First-principles data

α-cristobalite SiO2(101) surface with 4.9 single silanol groups per nm², Hf atom (in C7H10HfN; bonded to N and 6 C, and to 2 O of the surface) of the adsorbed product of the step O-Hf(C5H5)(NMe2)2* → O-Hf(C5H5)(NMeCH2)* + HNMe2 (earlier: HfCp(NMe2)3 binds at O-H and loses NMe2 as HNMe2), at a coverage of 0.61/nm² / r2SCAN ΔSCF on r2SCAN+rVV10 geometries (remark: not checked against measurements; the product may have lower forms; less sure for a transition metal in a compound) / Hf 4f7/2 core-level shift relative to Hf bonded to 3 N and 5 C in gas-phase HfCp(NMe2)3 0.61 eV / initial-state part of the Hf 4f7/2 shift (relative to Hf bonded to 3 N and 5 C in gaseous HfCp(NMe2)3) 0.96 eV / final-state (screening) part of the Hf 4f7/2 shift (relative to Hf bonded to 3 N and 5 C in gaseous HfCp(NMe2)3) -0.35 eV
hydroxylated m-HfO2(-111) with terminal and bridging OH coverages of 2.3 and 2.3 nm⁻², surface Hf atom (bonded to 6 O, and to O of the adsorbate; 2.0 Å below the adsorbate-free surface's top heavy atom) beside reacted SiMe3(OMe) (split into C3H9Si (on O) and CH3O (on Hf)), at a coverage of 0.76/nm² / HSE06 ΔSCF on r2SCAN+rVV10 geometries (remark: its lab check passed, but had no case like this; other products may be lower; less sure for a transition metal in a compound) / binding energy offset of the hafnium 4f7/2 photoemission peak from the substrate's own peak -0.15 eV